In-site Cd at the 90° P-core Shockley partial in indium phosphide (InP) (F-43m) (Burgers vector 1/6⟨112⟩, line along ⟨110⟩, glide plane (111), core structure: glide set, with the double-period reconstruction, one defect per 16.7 Å of line) was studied in HSE06 on r2SCAN geometries (remark: not checked against measurements), where its most stable charge state at the dislocation core with the Fermi level at mid-gap equals -1 e and its stable q (bulk site, EF − EV = Eg/2) equals -1 e.
an added Ag atom in a-SiOCN (11% H) (Fermi energy at midgap) was studied in r2SCAN+rVV10 on r2SCAN geometries (remark: not checked against measurements; the glass is a bond-switching model), where its lowest-energy charge state equals 1 e.
Within HSE06 on r2SCAN geometries, Sb-site O at the 90° Al-core Shockley partial in aluminum antimonide (AlSb) (F-43m) (Burgers vector 1/6⟨112⟩, line along ⟨110⟩, glide plane (111), core structure: glide set, with the double-period reconstruction, one defect per 17.5 Å of line) (remark: not checked against measurements) is found to have a most stable charge state at the dislocation core with the Fermi level at mid-gap of 1 e, a stable q (bulk site, EF − EV = Eg/2) of -1 e and a Fermi level above the bulk VBM at which the defect in the bulk changes between charge states +1 and -1 of 0.74 eV.
Within DD-PBE0 on r2SCAN geometries, an extra W atom in amorphous HfAl2O5 (Fermi level at mid-gap) (remark: not checked against measurements; a learned potential made the glass; a higher charge may be more stable) is found to have a lowest-energy charge state of 4 e.
a single interstitial Ru atom in a-GeO2 (Fermi energy at midgap) was studied in HSE06 on r2SCAN geometries (remark: not checked against measurements; a learned potential made the glass; a higher charge may be more stable), where its lowest-energy charge state equals 1 e.
Nickel on the silicon site at the undissociated screw dislocation in silicon (Si) (Fd-3m) (Burgers vector 1/2⟨110⟩, line along ⟨110⟩, core structure: glide set, reconstructed with a double period, one defect per 15.4 Å of line) was studied in HSE06 on r2SCAN geometries (remark: not checked against measurements), where its most stable charge state at the dislocation core with the Fermi level at mid-gap equals 0.00 e, its stable q (bulk site, EF − EV = Eg/2) equals -1 e, its Fermi level above the bulk VBM at which the defect in the bulk changes between charge states +1 and 0 equals 0.12 eV, its Fermi level above the bulk VBM at which the defect in the bulk changes between charge states 0 and -1 equals 0.57 eV and its Fermi level above the bulk VBM at which the defect in the bulk changes between charge states -1 and -2 equals 1.09 eV.
Interstitial C at the threading screw (c-type) dislocation in AlN (P63mc) (Burgers vector [0001], line along [0001], lowest core structure found, one defect per 10.0 Å of line) was studied in HSE06 on r2SCAN geometries (remark: not checked against measurements), where its most stable charge state at the dislocation core with the Fermi level at mid-gap equals 0.00 e, its stable q (bulk site, EF − EV = Eg/2) equals 0.00 e, its +2/+1 charge-state transition energy at the dislocation core, referenced to the bulk valence band edge equals 2.26 eV, its +1/0 charge-state transition energy at the dislocation core, referenced to the bulk valence band edge equals 2.72 eV, its 0/-2 charge-state transition energy at the dislocation core, referenced to the bulk valence band edge equals 3.60 eV and its Fermi level above the bulk VBM at which the defect in the bulk changes between charge states +2 and +1 equals 2.06 eV.
Within r2SCAN+rVV10 on r2SCAN geometries, an extra Sn atom in organosilicate glass (SiCOH) with one methyl group to three Si (Fermi level at mid-gap) (remark: not checked against measurements; the glass is a bond-switching model; a higher charge may be more stable; no lower charge was tried) is found to have a lowest-energy charge state of 0.00 e.
S on As's site at the As core of the 90° Shockley partial in AlAs (F-43m) (Burgers vector 1/6⟨112⟩, line along ⟨110⟩, glide plane (111), core structure: glide set, with the double-period reconstruction, one defect per 16.1 Å of line) was studied in HSE06 on r2SCAN geometries (remark: not checked against measurements), where its most stable charge state at the dislocation core with the Fermi level at mid-gap equals -1 e and its stable q (bulk site, EF − EV = Eg/2) equals 1 e.
Within DD-PBE0 on r2SCAN geometries, an extra Pt atom in amorphous InGaZnO4 (Fermi level at mid-gap) (remark: not checked against measurements; a learned potential made the glass) is found to have a lowest-energy charge state of 2 e.
Within HSE06 on r2SCAN geometries, substitutional Fe on the Si site at the Si-core 90° Shockley partial in the basal plane of silicon carbide (SiC) (P6_3mc) (4H polytype, Burgers vector 1/3⟨1-100⟩, line along ⟨11-20⟩, glide plane (0001), core structure: glide set, with the double-period reconstruction, one defect per 12.3 Å of line) (remark: not checked against measurements) is found to have a most stable charge state at the dislocation core with the Fermi level at mid-gap of 0.00 e, a stable q (bulk site, EF − EV = Eg/2) of -1 e, a +2/+1 charge-state transition energy at the dislocation core, referenced to the bulk valence band edge of 0.75 eV, a +1/0 charge-state transition energy at the dislocation core, referenced to the bulk valence band edge of 0.82 eV, a 0/-1 charge-state transition energy at the dislocation core, referenced to the bulk valence band edge of 1.95 eV and a -1/-2 charge-state transition energy at the dislocation core, referenced to the bulk valence band edge of 2.66 eV.
Bi on As's site at the As core of the Lomer edge dislocation in GaAs (F-43m) (Burgers vector 1/2⟨110⟩, line along ⟨110⟩, glide plane (001), core structure: 5/7 ring, one defect per 16.0 Å of line) was studied in HSE06 on r2SCAN geometries (remark: not checked against measurements; the crystal between the cell's cores is strongly sheared), where its most stable charge state at the dislocation core with the Fermi level 47% of the way up the gap equals 0.00 e and its most stable charge state in the bulk with the Fermi level 47% of the way up the gap equals 0.00 e.
Be on Ga's site at the threading mixed (a+c) dislocation in GaN (P63mc) (Burgers vector 1/3⟨11-23⟩, line along [0001], glide plane (1-100), lowest core structure found, one defect per 10.4 Å of line) was studied in HSE06 on r2SCAN geometries (remark: not checked against measurements), where its most stable charge state at the dislocation core with the Fermi level at mid-gap equals -1 e, its stable q (bulk site, EF − EV = Eg/2) equals -1 e, its 0/-1 charge-state transition energy at the dislocation core, referenced to the bulk valence band edge equals 1.26 eV and its Fermi level above the bulk VBM at which the defect in the bulk changes between charge states 0 and -1 equals 0.39 eV.
a single interstitial Mg atom in a-Ta3N5 (Fermi energy at midgap) was studied in PBEsol on r2SCAN geometries (remark: not checked against measurements; a learned potential made the glass), where its lowest-energy charge state equals 2 e.
an extra Co atom in amorphous Zn2SiO4 (Fermi level at mid-gap) was studied in DD-PBE0 on r2SCAN geometries (remark: not checked against measurements; a learned potential made the glass), where its lowest-energy charge state equals 2 e.
Te_Ge at the 30° Shockley partial in germanium (Ge) (Fd-3m) (Burgers vector 1/6⟨112⟩, line along ⟨110⟩, glide plane (111), core structure: glide set, with its core atoms paired along the line, one defect per 16.1 Å of line) was studied in HSE06 on r2SCAN geometries (remark: not checked against measurements; an electronic state is unsure), where its most stable charge state at the dislocation core with the Fermi level at mid-gap equals 0.00 e, its stable q (bulk site, EF − EV = Eg/2) equals 2 e, its +2/0 charge-state transition energy at the dislocation core, referenced to the bulk valence band edge equals 0.18 eV and its Fermi level above the bulk VBM at which the defect in the bulk changes between charge states +2 and +1 equals 0.60 eV.